Simulation summary

- CH₃NC(CH₃)O(ads) → CH₃C(O)NCH₂(ads) + H(ads) on the Ru(0001) surface: harmonic transition-state theory on r2SCAN+rVV10//rev-vdW-DF2 (remark: the same calculation in rev-vdW-DF2 missed its lab check on barriers) base-10 logarithm of the forward reaction rate constant in s⁻¹ at 200 °C 8.4, base-10 logarithm of the forward reaction rate constant in s⁻¹ at 300 °C 9.2, base-10 logarithm of the forward reaction rate constant in s⁻¹ at 400 °C 9.7, log10 of the reverse rate constant in s⁻¹ at 300 °C, per site at unit coverages 5.5
- reaction MoCp(CO)2* → MoCp(CO)* + CO* on Mo(321): harmonic transition-state theory on rev-vdW-DF2 (remark: this method missed its lab check on barriers; the saddle has no imaginary mode on a rigid slab) base-10 logarithm of the forward reaction rate constant in s⁻¹ at 200 °C 10.2, base-10 logarithm of the forward reaction rate constant in s⁻¹ at 300 °C 10.7, base-10 logarithm of the forward reaction rate constant in s⁻¹ at 400 °C 11.0, log10 of the reverse rate constant in s⁻¹ at 300 °C, per site at unit coverages 7.1